When CHCHC(CC)CHCHCC on the (0001) surface of ruthenium is calculated with rev-vdW-DF2, the shortest bond from adsorbate C to surface Ru is 2.01 Å and the longest C-C bond length within the adsorbate is 1.48 Å.